formula, system, theory, remark, result
amorphous HfO2 with 6.7 OH/nm², "reaction [C4H9S]* + MoCl5 → Cl* + [C4H9S]MoCl4 at a full inhibitor layer of butanethiol (bound by BuSH + OH* → C4H9S* + H2O; 3.3 per nm²), 1.19 nm² slab cell, gas phase at 10 Pa", transition-state theory on rev-vdW-DF2//r2SCAN+rVV10, not checked against measurements; an unconfirmed saddle; in the adsorbed product the ligand only bridges to the surface; one patch of a glass that a learned potential made; the separated products may be too high; with estimated vibrations, "log10 of the net rate per site in s⁻¹ at 250 °C, ignoring competing reactions 4.1; log10 of the net rate per site in s⁻¹ at 400 °C, ignoring competing reactions 4.0; log10 of the net rate per site in s⁻¹ at 550 °C, ignoring competing reactions 3.5"
clean tungsten (110) surface, "reaction SiH3(NiPr2) → SiH2(NiPr2)* + H* (SiH3(NiPr2) = (diisopropylamino)silane) at a full inhibitor layer of (dimethylamino)trimethylsilane (bound by SiMe3(NMe2) → SiC5H14N* + ½ H2; 2.0 per nm²), less one molecule per cell,, 1.48 nm² slab cell, gas phase at 10 Pa", transition-state theory on r2SCAN+rVV10, not checked against measurements; assumes that the H is carried off; with estimated vibrations, "log10 of the net rate per site in s⁻¹ at 150 °C, ignoring competing reactions 4.3; log10 of the net rate per site in s⁻¹ at 250 °C, ignoring competing reactions 4.3; log10 of the net rate per site in s⁻¹ at 350 °C, ignoring competing reactions 4.3"
methylated amorphous SiO2 with 2.8 Si-CH3/nm² and 1.4 OH/nm² (model of SiOCH), "reaction O-[C4H12NSi]* + CoCp2 → O-Co(C5H5)* + [C4H12NSi]C5H5 (CoCp2 = bis(cyclopentadienyl)cobalt) at a full inhibitor layer of bis(dimethylamino)dimethylsilane (bound by SiMe2(NMe2)2 + H* → SiC4H12N* + C2H7N; 0.7 per nm²), 1.45 nm² slab cell, gas phase at 10 Pa", transition-state theory on optB88-vdW//r2SCAN+rVV10, "not checked against measurements; from a constrained structure, not a true saddle; one patch of a glass that a learned potential made; the final products' energy is unknown; the slab may have a lower form; with estimated vibrations", "log10 of the net rate per site in s⁻¹ at 150 °C, ignoring competing reactions -43.9; log10 of the net rate per site in s⁻¹ at 250 °C, ignoring competing reactions -35.5; log10 of the net rate per site in s⁻¹ at 350 °C, ignoring competing reactions -29.8"
amorphous Al2O3 with 7.2 OH/nm², "reaction O-H* + Hf(NMe2)4 → O-Hf(NMe2)3* + HNMe2 (Hf(NMe2)4 = tetrakis(dimethylamido)hafnium) at a full inhibitor layer of aniline (bound by aniline + OH* → C6H6N* + H2O; 4.5 per nm²), less one molecule per cell,, 1.11 nm² slab cell, gas phase at 10 Pa", transition-state theory on rev-vdW-DF2//r2SCAN+rVV10, "not checked against measurements; from a constrained structure, not a true saddle; one patch of a glass that a learned potential made; the final products' energy is unknown; the slab has a lower form; with estimated vibrations", "log10 of the net rate per site in s⁻¹ at 150 °C, ignoring competing reactions -55.8; log10 of the net rate per site in s⁻¹ at 250 °C, ignoring competing reactions -46.3; log10 of the net rate per site in s⁻¹ at 350 °C, ignoring competing reactions -39.9"
clean TiN(100) surface, "reaction [C4H9O3P]H* + MoO2Cl2 → [C4H9O3P]MoO2Cl* + HCl at a full inhibitor layer of butylphosphonic acid (bound by BuPO3H2 → PC4H10O3* + ½ H2; 5.6 per nm²), less one molecule per cell,, 1.78 nm² slab cell, gas phase at 10 Pa", transition-state theory on r2SCAN+rVV10, "not checked against measurements; from a constrained structure, not a true saddle; the adsorbed precursor is ionized, so this holds only at about one per cell; the top may be a constrained point on the way into the layer; with estimated vibrations", "log10 of the net rate per site in s⁻¹ at 250 °C, ignoring competing reactions -0.8; log10 of the net rate per site in s⁻¹ at 400 °C, ignoring competing reactions -1.0; log10 of the net rate per site in s⁻¹ at 550 °C, ignoring competing reactions -1.1"
clean copper (111) surface, "reaction Hacac → C5H7O2* + H* (by C-H scission; Hacac = acetylacetone (enol)), 0.88 nm² slab cell, gas phase at 10 Pa", transition-state theory on rev-vdW-DF2//r2SCAN+rVV10, this method missed its lab check on sticking probabilities; assumes that the H is carried off, "log10 of the net rate per site in s⁻¹ at 150 °C, ignoring competing reactions -6.3; log10 of the net rate per site in s⁻¹ at 250 °C, ignoring competing reactions -5.4; log10 of the net rate per site in s⁻¹ at 350 °C, ignoring competing reactions -4.7; log10 of the net rate per site in s⁻¹ at 450 °C, ignoring competing reactions -4.1"
clean molybdenum (110) surface, "reaction [C4H9S]* + Mo(MeCp)(CO)2(NO) → [C4H9S]Mo(MeCp)(CO)(NO)* + CO (Mo(MeCp)(CO)2(NO) = dicarbonyl(methylcyclopentadienyl)(nitrosyl)molybdenum) at a full inhibitor layer of butanethiol (bound by BuSH → C4H9S* + ½ H2; 5.9 per nm²), less one molecule per cell,, 1.54 nm² slab cell, gas phase at 10 Pa", transition-state theory on r2SCAN+rVV10, "not checked against measurements; from a constrained structure, not a true saddle; other bonds change too; the top may be a constrained point on the way into the layer; with estimated vibrations", "log10 of the net rate per site in s⁻¹ at 150 °C, ignoring competing reactions -21.0; log10 of the net rate per site in s⁻¹ at 250 °C, ignoring competing reactions -17.4; log10 of the net rate per site in s⁻¹ at 350 °C, ignoring competing reactions -15.0"
a-Si3N4 slab terminated by NH2 (4.3 nm⁻²) and NH (4.3 nm⁻²), "reaction [C5H7O2]* + MoCp2H2 → H* + [C5H7O2]MoH(C5H5)2 (MoCp2H2 = bis(cyclopentadienyl)dihydridomolybdenum) at a full inhibitor layer of acetylacetone (enol) (bound by Hacac + NH2* → C5H7O2* + NH3; 3.4 per nm²), 1.16 nm² slab cell, gas phase at 10 Pa", transition-state theory on r2SCAN+rVV10, "not checked against measurements; a structure isn't fully relaxed; from a constrained structure, not a true saddle; its edge-sharing tetrahedra may be unusually reactive; one patch of a glass that a learned potential made; the final products' energy is unknown; the slab has a lower form; with estimated vibrations", "log10 of the net rate per site in s⁻¹ at 150 °C, ignoring competing reactions -69.4; log10 of the net rate per site in s⁻¹ at 250 °C, ignoring competing reactions -56.5; log10 of the net rate per site in s⁻¹ at 350 °C, ignoring competing reactions -47.7"
clean cobalt (0001) surface, "reaction Ru(tmm)(CO)3 → Ru(tmm)(CO)2* + CO* (Ru(tmm)(CO)3 = tricarbonyl(trimethylenemethane)ruthenium) at a full inhibitor layer of butanethiol (bound by BuSH → C4H9S* + ½ H2; 6.1 per nm²), 1.47 nm² slab cell, gas phase at 10 Pa", transition-state theory on r2SCAN+rVV10, "not checked against measurements; from a constrained structure, not a true saddle; other bonds change too; the final products' energy is unknown; the inhibitors move aside, over an unknown barrier; the top may be a constrained point on the way into the layer; with estimated vibrations", "log10 of the net rate per site in s⁻¹ at 150 °C, ignoring competing reactions -77.3; log10 of the net rate per site in s⁻¹ at 250 °C, ignoring competing reactions -62.8; log10 of the net rate per site in s⁻¹ at 350 °C, ignoring competing reactions -52.9"
"native oxide of tungsten, modeled as amorphous WO3 with 4.1 OH per nm²", "reaction aniline → NHPh* + H* (by N-H scission), 1.46 nm² slab cell, gas phase at 10 Pa", transition-state theory on HSE06-D3(BJ)//r2SCAN+rVV10, "r2SCAN+rVV10 missed its lab check on sticking probabilities; one patch of a glass that a learned potential made; the product can fall back, so it assumes a further step that takes 1 s; with estimated vibrations", "log10 of the net rate per site in s⁻¹ at 150 °C, ignoring competing reactions -9.1; log10 of the net rate per site in s⁻¹ at 250 °C, ignoring competing reactions -9.9; log10 of the net rate per site in s⁻¹ at 350 °C, ignoring competing reactions -10.5; log10 of the net rate per site in s⁻¹ at 450 °C, ignoring competing reactions -10.9"
clean ruthenium (0001) surface, "reaction [C5H14NSi]* + RuCpEt(CO)2 → Et* + [C5H14NSi]Ru(C5H5)(CO)2* (RuCpEt(CO)2 = dicarbonyl(cyclopentadienyl)(ethyl)ruthenium) at a full inhibitor layer of (dimethylamino)trimethylsilane (bound by SiMe3(NMe2) → SiC5H14N* + ½ H2; 1.9 per nm²), 1.57 nm² slab cell, gas phase at 10 Pa", transition-state theory on rev-vdW-DF2//r2SCAN+rVV10, "not checked against measurements; from a constrained structure, not a true saddle; the final products' energy is unknown; with estimated vibrations", "log10 of the net rate per site in s⁻¹ at 150 °C, ignoring competing reactions -37.3; log10 of the net rate per site in s⁻¹ at 250 °C, ignoring competing reactions -30.8; log10 of the net rate per site in s⁻¹ at 350 °C, ignoring competing reactions -26.3"
Cu2O(100) with 5.6 bridging OH per nm² (a model of copper's native oxide), "reaction HfCpCl3 → Hf(C5H5)Cl2* + Cl* (with one of the surface's OH pulled off it and onto the Hf, so that the unit has no bond to the surface; HfCpCl3 = trichloro(cyclopentadienyl)hafnium), 1.43 nm² cell, gas at 10 Pa", transition-state theory on HSE06-D3(BJ)//r2SCAN+rVV10, "r2SCAN+rVV10 missed its lab check on sticking probabilities; a product has no bond to the surface, and might desorb; an approximate top, which may be no true saddle; includes a rearrangement of the surface; the product can fall back, so it assumes a further step that takes 1 s; with estimated vibrations", "log10 of the net rate per site in s⁻¹ at 150 °C, ignoring competing reactions 1.0; log10 of the net rate per site in s⁻¹ at 250 °C, ignoring competing reactions 0.7; log10 of the net rate per site in s⁻¹ at 350 °C, ignoring competing reactions -1.3; log10 of the net rate per site in s⁻¹ at 450 °C, ignoring competing reactions -3.0"
amorphous TiO2 with 4.1 OH/nm², "reaction O-H* + Hf(NMe2)4 → O-Hf(NMe2)3* + HNMe2 (Hf(NMe2)4 = tetrakis(dimethylamido)hafnium) at a full inhibitor layer of 3-hexyne (bound by hexyne + H* → C6H11*; 2.7 per nm²), 1.46 nm² slab cell, gas phase at 10 Pa", transition-state theory on optB88-vdW//r2SCAN+rVV10, not checked against measurements; an unconfirmed saddle; one patch of a glass that a learned potential made; with estimated vibrations, "log10 of the net rate per site in s⁻¹ at 150 °C, ignoring competing reactions -7.7; log10 of the net rate per site in s⁻¹ at 250 °C, ignoring competing reactions -7.5; log10 of the net rate per site in s⁻¹ at 350 °C, ignoring competing reactions -7.3"
"wz-CoO(0001) with 5.7 bridging OH nm⁻², as a model of the native oxide on cobalt", "reaction Ru(EtCp)2 → C14H17Ru* + H* (by C-H scission, and then H2O leaves to the gas; Ru(EtCp)2 = bis(ethylcyclopentadienyl)ruthenium) at a full inhibitor layer of acetylacetone (enol) (bound by Hacac + OH* → C5H7O2* + H2O; 2.8 per nm²), less one molecule per cell,, 1.40 nm² slab cell, gas phase at 10 Pa", transition-state theory on rev-vdW-DF2//r2SCAN+rVV10, not checked against measurements; an unconfirmed saddle; this method nearly closes the oxide's gap; with estimated vibrations, "log10 of the net rate per site in s⁻¹ at 150 °C, ignoring competing reactions -9.5; log10 of the net rate per site in s⁻¹ at 250 °C, ignoring competing reactions -7.2; log10 of the net rate per site in s⁻¹ at 350 °C, ignoring competing reactions -5.9"